First-principles data

A Sc atom occupying a La lattice site (ScLa) in orthorhombic lanthanum titanium trioxide in Pnma, orthorhombic (1 out of 8) was studied in DFT (r2SCAN), where its substitution energy equals 1.5 eV.
Within r2SCAN+SOC, a Nb atom occupying a Ru lattice site (NbRu) in Ru2Al3 in I4/mmm, tetragonal (1 out of 10) (remark: doubtful: it includes the strain energy of another functional's geometry) is found to have a substitution energy of 1.8 eV.